NbCu2 in I4/mmm, no. 139 | optB88-vdW | formation enthalpy 0.1 eV atom⁻¹